Calculated properties

Q: What does r2SCAN+rVV10 give for the Mössbauer hyperfine parameters of 119Sn in triclinic CoSnF6·6H2O (P-1)?
A: The Sn IS vs. CaSnO3 or SnO2 is -0.29 mm/s, the quadrupole splitting ΔE_Q of Sn is -0.02 mm/s, the EFG tensor eigenvalue V_zz for Sn is 0.23 ×10²¹ V/m² and the Sn quadrupolar asymmetry parameter η_Q is 0.54.

Q: What does r2SCAN meta-GGA give for the Mössbauer hyperfine parameters of 119Sn in monoclinic SnRuTe (P2_1/c)?
A: The Sn IS vs. CaSnO3 or SnO2 is 2.20 mm/s, the quadrupole splitting ΔE_Q of Sn is 2.80 mm/s, the EFG tensor eigenvalue V_zz for Sn is -33.7 ×10²¹ V/m² and the Sn quadrupolar asymmetry parameter η_Q is 0.14.

Task: estimate the r2SCAN meta-GGA result for the Mössbauer hyperfine parameters of 119Sn in quaternary Heusler MnCoNiSn (F-43m).
Answer: Sn IS vs. CaSnO3 or SnO2 1.25 mm/s and quadrupole splitting ΔE_Q of Sn 0.00 mm/s

Task: estimate the r2SCAN meta-GGA result for the Mössbauer hyperfine parameters of 119Sn in cubic Sr3Ru4Sn4 (I-43m).
Answer: Sn IS vs. CaSnO3 or SnO2 1.80 mm/s, quadrupole splitting ΔE_Q of Sn 1.36 mm/s, EFG tensor eigenvalue V_zz for Sn -16.5 ×10²¹ V/m² and Sn quadrupolar asymmetry parameter η_Q 0.00

Q: What does r2SCAN meta-GGA give for the 119Sn Mössbauer spectrum of BaSn2F10 (C2/c)?
A: The Sn IS vs. CaSnO3 or SnO2 is -0.26 mm/s, the quadrupole splitting ΔE_Q of Sn is 0.75 mm/s, the EFG tensor eigenvalue V_zz for Sn is -8.36 ×10²¹ V/m² and the Sn quadrupolar asymmetry parameter η_Q is 0.73.

Q: What does r2SCAN meta-GGA give for the Mössbauer hyperfine parameters of 119Sn in orthorhombic Sr5Sn2 (Ibam)?
A: The Sn IS vs. CaSnO3 or SnO2 is 1.84 mm/s, the quadrupole splitting ΔE_Q of Sn is 0.29 mm/s, the EFG tensor eigenvalue V_zz for Sn is -3.40 ×10²¹ V/m² and the Sn quadrupolar asymmetry parameter η_Q is 0.50.

Q: What does r2SCAN+rVV10 give for the Mössbauer hyperfine parameters of 119Sn in monoclinic tin(IV) fluoride (P2_1/c)?
A: The Sn IS vs. CaSnO3 or SnO2 is -0.12 mm/s, the quadrupole splitting ΔE_Q of Sn is 2.24 mm/s, the EFG tensor eigenvalue V_zz for Sn is -26.9 ×10²¹ V/m² and the Sn quadrupolar asymmetry parameter η_Q is 0.13.

Q: What does r2SCAN meta-GGA give for the Mössbauer hyperfine parameters of 119Sn in rhombohedral Al2SnO(BO3)2 (R32)?
A: The Sn IS vs. CaSnO3 or SnO2 is 4.58 mm/s, the quadrupole splitting ΔE_Q of Sn is 0.41 mm/s, the EFG tensor eigenvalue V_zz for Sn is -4.93 ×10²¹ V/m² and the Sn quadrupolar asymmetry parameter η_Q is 0.00.

Task: estimate the r2SCAN meta-GGA result for the 119Sn Mössbauer spectrum of Mg3Ru2PtSn3 (P-62m).
Answer: Sn IS vs. CaSnO3 or SnO2 1.62 mm/s, quadrupole splitting ΔE_Q of Sn -0.82 mm/s, EFG tensor eigenvalue V_zz for Sn 9.66 ×10²¹ V/m² and Sn quadrupolar asymmetry parameter η_Q 0.41

Task: estimate the r2SCAN meta-GGA result for the 119Sn Mössbauer spectrum of Mg3In4Sn2 (C2/c).
Answer: Sn IS vs. CaSnO3 or SnO2 2.57 mm/s, quadrupole splitting ΔE_Q of Sn 0.41 mm/s, EFG tensor eigenvalue V_zz for Sn -4.45 ×10²¹ V/m² and Sn quadrupolar asymmetry parameter η_Q 0.88

Task: estimate the r2SCAN meta-GGA result for the Mössbauer hyperfine parameters of 119Sn in tetragonal Sr2Au4In3Sn (P-4m2).
Answer: Sn IS vs. CaSnO3 or SnO2 2.03 mm/s, quadrupole splitting ΔE_Q of Sn 0.69 mm/s, EFG tensor eigenvalue V_zz for Sn -8.31 ×10²¹ V/m² and Sn quadrupolar asymmetry parameter η_Q 0.00

Q: What does r2SCAN meta-GGA give for the 119Sn Mössbauer spectrum of Au8ZnSn2 (C2/m)?
A: The Sn IS vs. CaSnO3 or SnO2 is 2.43 mm/s, the quadrupole splitting ΔE_Q of Sn is -0.43 mm/s, the EFG tensor eigenvalue V_zz for Sn is 4.67 ×10²¹ V/m² and the Sn quadrupolar asymmetry parameter η_Q is 0.87.

Task: estimate the r2SCAN meta-GGA result for the Mössbauer hyperfine parameters of 119Sn in tetragonal Pd7SnBi2As2 (I4/mmm).
Answer: Sn IS vs. CaSnO3 or SnO2 1.66 mm/s, quadrupole splitting ΔE_Q of Sn -0.14 mm/s, EFG tensor eigenvalue V_zz for Sn 1.73 ×10²¹ V/m² and Sn quadrupolar asymmetry parameter η_Q 0.09

Task: estimate the r2SCAN meta-GGA result for the Mössbauer hyperfine parameters of 119Sn in tetragonal Pd12Cu3Sn (P4/mmm).
Answer: Sn IS vs. CaSnO3 or SnO2 1.52 mm/s, quadrupole splitting ΔE_Q of Sn 0.12 mm/s, EFG tensor eigenvalue V_zz for Sn -1.45 ×10²¹ V/m² and Sn quadrupolar asymmetry parameter η_Q 0.00

Task: estimate the r2SCAN meta-GGA result for the Mössbauer hyperfine parameters of 119Sn in trigonal Ti10Sn6B (P-31m).
Answer: Sn IS vs. CaSnO3 or SnO2 1.71 mm/s, quadrupole splitting ΔE_Q of Sn 1.26 mm/s, EFG tensor eigenvalue V_zz for Sn -13.4 ×10²¹ V/m² and Sn quadrupolar asymmetry parameter η_Q 0.93

Q: What does r2SCAN+rVV10 give for the Mössbauer hyperfine parameters of 119Sn in monoclinic MgSnAsP (Cc)?
A: The Sn IS vs. CaSnO3 or SnO2 is 1.65 mm/s, the quadrupole splitting ΔE_Q of Sn is -0.04 mm/s, the EFG tensor eigenvalue V_zz for Sn is 0.46 ×10²¹ V/m² and the Sn quadrupolar asymmetry parameter η_Q is 0.34.